DFT results

When monoclinic Ni1 P1 Zr2 in P2_1/m, no. 11 is calculated with r2SCAN, for its lowest face, the specific surface energy is 1.69 J m⁻² and the electron work function is 3.69 eV. We ran r2SCAN, for its lowest face on YZrB4 in Pmmm and found that its specific surface energy is 2.35 J m⁻² and its electron work function is 3.61 eV. We ran r2SCAN+rVV10, for its lowest face on cubic As4 Th3 in I-43d, no. 220 and found that its specific surface energy is 1.38 J m⁻². We ran r2SCAN, for its lowest face on T2-MgAl2C2 and found that its specific surface energy is 1.36 J m⁻² and its ionisation potential (IP) of the facet is 4.01 eV. When tetragonal zirconium monosulfide in P4/nmm, no. 129 is calculated with r2SCAN, for its lowest face, the specific surface energy is 0.35 J m⁻² and the electron work function is 3.35 eV. We ran rev-vdW-DF2, for its lowest face on Sb2Se in P-3m1 and found that its specific surface energy is 0.23 J m⁻². When orthorhombic Cu3 Sc2 in Cmcm, no. 63 is calculated with r2SCAN, for its lowest face, the specific surface energy is 1.25 J m⁻² and the electron work function is 3.36 eV. When tetragonal Bi1 Ga2 Sr5 in I4/mcm, no. 140 is calculated with r2SCAN+rVV10, for its lowest face, the specific surface energy is 0.60 J m⁻² and the electron work function is 3.47 eV.